Task: estimate the r²SCAN+U result for Na2Tl2CoF6 (C2/m).
Answer: field gradient Vzz (Na) 0.83 ×10²¹ V/m², field gradient's asymmetry (Na) 0.27, quadrupole coupling size (Na) 2.08 MHz, highest NQR line (Na) 1.05 MHz, field gradient Vzz (Tl) -9.17 ×10²¹ V/m² and field gradient's asymmetry (Tl) 0.26

Q: What does r²SCAN give for Pd6GaGe (I-42m)?
A: The elastic constant (C11) is 240 GPa, the elastic constant (C12) is 113 GPa, the elastic constant (C13) is 140 GPa, the elastic constant (C33) is 249 GPa, the elastic constant (C44) is 49.0 GPa and the elastic constant (C66) is 37.4 GPa.

Task: estimate the r²SCAN result for Fe5CoIr6 (C2/m).
Answer: states at Fermi level with spin-orbit coupling 0.59 per eV per atom and cohesive energy with spin-orbit coupling 5.64 eV/atom

Task: estimate the r²SCAN result for WMoGe4 (P4/mmm).
Answer: interband ε2 (3 eV) 42 and interband ε2 (5 eV) 14

Q: What does r²SCAN give for Tm3Fe2Ge3 (Cmcm)?
A: The field gradient Vzz (Fe) is 5.96 ×10²¹ V/m² and the field gradient's asymmetry (Fe) is 0.36.

Q: What does r²SCAN give for Ca2NiPt4Si3 (P-4m2)?
A: The mean Bader charge (Ca) is 1.44 e, the mean Bader charge (Ni) is 0.13 e, the mean Bader charge (Pt) is -1.48 e and the mean Bader charge (Si) is 0.98 e.

Q: What does HSE06 give for ZrTiSi2Se2 (P4mm)?
A: The calculated band gap is 0.0 eV.

Task: estimate the r²SCAN result for Zr3AgC (Cmcm).
Answer: mean Bader basin volume (Zr) 16.3 Å³, mean Bader basin volume (Ag) 27.5 Å³ and mean Bader basin volume (C) 15.3 Å³

Q: What does r²SCAN+SOC give for CsAsBrF3 (P-1)?
A: The valence spin splitting is 0.00 meV, the valence spin splitting coefficient α is 0.00 eV Å, the conduction spin splitting is 0.00 meV and the conduction spin splitting coefficient α is 0.00 eV Å.

Task: estimate the r²SCAN result for SrAg2InSn (Imm2).
Answer: mean interband ε2 from 800 to 2500 nm 18

Q: What does r²SCAN give for LaNi2Ga2 (I4/mmm)?
A: The unscreened plasma energy of free electrons is 4.90 eV, the least unscreened plasma energy over polarisations is 4.77 eV, the lowest plasmon is 13.54 eV, the plasmonic quality −ε1/ε2 at 633 nm is 0.32, the sunlight absorbed by an opaque piece is 39 % and the daylight through a 10 nm film is 38 %.

Task: estimate the r²SCAN result for CuGa3 (Immm).
Answer: nearest neighbours (Cu–Ga) 2.49 Å